{"compound": "wurtzite gallium mononitride", "space_group": "P6_3mc", "system": "Cu-on-Ga substitution, charge 0, spin 1, about Cs symmetry, nucleus: Ga with 4 N at 1.94 to 1.96 Å, 3.18 Å from the atom with the most spin", "method": "r2SCAN on HSE06 geometries", "remark": "the isotropic part lacks core polarization; in a test radical the isotropic part was over 25% off the all-electron value", "isotropic ⁶⁹Ga hyperfine coupling a [MHz]": -20.9, "axial ⁶⁹Ga hyperfine coupling b (A∥ = a + 2b) [MHz]": 1.48}
{"compound": "indium gallium zinc oxide", "space_group": "P2/m", "system": "O vacancy paired with a Ga vacancy, Ga and Zn ordered in rows, charge 0, spin 1/2, on the O site with 2 Ga and 2 Zn at a mean 1.99 Å, about C1 symmetry, nucleus: Ga with 5 O at 1.87 to 2.17 Å, 1.88 Å from the atom with the most spin", "method": "PBEsol on HSE06 geometries", "remark": "the isotropic part lacks core polarization", "isotropic ⁶⁹Ga hyperfine coupling a [MHz]": -76.7, "axial ⁶⁹Ga hyperfine coupling b (A∥ = a + 2b) [MHz]": -0.42}
{"compound": "monoclinic gallium sesquioxide", "system": "P-on-O substitution, charge +2, spin 1/2, on the O site with 3 Ga at a mean 1.91 Å, about C1 symmetry, nucleus: Ga with 5 O at 1.92 to 2.09 Å and 1 P at 2.38 Å, 2.38 Å from the atom with the most spin", "method": "PBEsol on HSE06 geometries", "remark": "this charge is never the stable one; the isotropic part lacks core polarization", "isotropic ⁶⁹Ga hyperfine coupling a [MHz]": 155, "axial ⁶⁹Ga hyperfine coupling b (A∥ = a + 2b) [MHz]": 12.6}
{"compound": "zinc-blende gallium monoarsenide", "system": "interstitial H atom paired with a Ga vacancy, charge -1, spin 1/2, about Cs symmetry, nucleus: Ga with 4 As at 2.43 to 2.47 Å, 2.43 Å from the atom with the most spin, mean of 2 alike", "method": "r2SCAN on HSE06 geometries", "remark": "probably depends on the cell's size; the isotropic part lacks core polarization; in a test radical the isotropic part was over 25% off the all-electron value", "isotropic ⁶⁹Ga hyperfine coupling a [MHz]": -26.5, "axial ⁶⁹Ga hyperfine coupling b (A∥ = a + 2b) [MHz]": 1.41}